{"formula": "MoO2Cl2* → MoOCl2* + O* on Mo(110) precovered with 3.6 C2H5/nm²", "case": "slab cell with a surface area of 1.12 nm²", "xc": "r2SCAN+rVV10//rev-vdW-DF2", "remark": "the same calculation in rev-vdW-DF2 missed its lab check on clean surfaces' barriers; the layer rearranges into a higher form than its reference, and a lower one may exist; it may split as it lands", "activation barrier from the adsorbed reactant [eV]": 0.09}
{"formula": "amorphous In-Ga oxide (In:Ga = 1:2)", "case": "O atom (bonded to 4 Ga at 1.87 to 2.22 Å), defect-free, quenched sample 7", "xc": "r²SCAN", "remark": "such values missed their lab check; a learned potential made the glass", "quadrupole coupling C_Q of ¹⁷O [MHz]": 2.60, "field-gradient asymmetry η": 0.29}
{"formula": "amorphous In-Zn-O with In:Zn = 1:1", "case": "Zn atom (bonded to 4 O at 1.95 to 2.10 Å), non-defective cell, melt-quench realization 7", "xc": "HSE06 on r2SCAN geometries", "remark": "such values missed their lab check; a learned potential made the glass", "quadrupole coupling C_Q of ⁶⁷Zn [MHz]": -18.9}
{"formula": "ordered Hf0.5Zr0.5O2", "sg": "Pc", "case": "C–Y defect pair (C_O–Y_Hf), ferroelectric orthorhombic phase with alternating (001) planes of Hf and Zr, q = -1, at the O site neighboring 2 Hf at 2.12–2.24 Å and 2 Zr at 2.15–2.26 Å", "xc": "r²SCAN", "Bader charge of O (one atom 2.3 Å from the defect's centre) [e]": -1.34, "Bader charge of O (one atom 2.4 Å from the defect's centre) [e]": -1.34, "Bader charge of O (one atom 2.6 Å from the defect's centre) [e]": -1.33, "Bader charge of Hf (one atom 2.6 Å from the defect's centre) [e]": 2.50, "Bader charge of Zr (one atom 2.6 Å from the defect's centre) [e]": 2.49, "Bader charge of O (one atom 2.7 Å from the defect's centre) [e]": -1.19}
{"formula": "cubic indium(III) oxide", "case": "Si–Zn defect pair (Si_In–Zn_In), most stable configuration of each charge state", "xc": "HSE06", "remark": "not checked against measurements", "lowest principal value of the elastic dipole (positive if it expands the crystal) (charge 0) [eV]": -16.3, "middle principal value of the elastic dipole (positive if it expands the crystal) (charge 0) [eV]": -11.5, "highest principal value of the elastic dipole (positive if it expands the crystal) (charge 0) [eV]": -8.2}
{"formula": "thermal Ru(chd)(CO)3/O3/H2 ALD process for Ru on Ru(10-11)", "case": "doses: 10 Pa for 2 s then 100 Pa for 10 s then 100 Pa for 10 s, with 5 s purges, chd: 1,3-cyclohexadiene", "xc": "a mean-field microkinetic model on optB88-vdW//rev-vdW-DF2 (worse than guessing on published processes)", "remark": "this model missed its lab check; the precursor already loosens a ligand as it lands; the model has no sink for the precursor's carbon, so any that stays limits growth; saturation is unsure, as dense layers rebuild the surface; unlimited, CVD-like growth from an endless supply of gas", "net Ru growth per cycle (100 °C) [atoms/nm²]": 7.2, "net Ru growth per cycle (200 °C) [atoms/nm²]": 2900}
{"formula": "Ni (nickel)", "sg": "Fm-3m", "case": "step running along the [010] direction on the (100) facet, no reconstruction, monolayer-high, from the (501) vicinal surface with 8.7 Å wide terraces", "xc": "GGA-PBEsol", "lowering of the step energy by relaxation (per period) [meV]": 58, "number of missing neighbours per period (within 2.94 Å, beyond the terraces')": 2, "step period [Å]": 3.46, "step height [Å]": 1.73}
{"formula": "(001)-oriented rock-salt MgO/ZnO superlattice", "case": "2 + 2 cation monolayers per repeat, unstressed cell, P4/nmm, pseudocubic axes (a ≤ b), single domain, 0 K, clamped (fixed strain)", "xc": "r2SCAN+rVV10 with PBEsol's Born charges and ε∞", "remark": "not checked against measurements; r2SCAN+rVV10 misses the rise in permittivity seen in real (Be,Mg)O films", "permittivity between fields of ±1 MV/cm (normal to the layers)": 13.5, "polarization induced by 1 MV/cm (normal to the layers) [μC/cm²]": 1.11, "energy density stored at 1 MV/cm (normal to the layers) [J/cm³]": 0.55}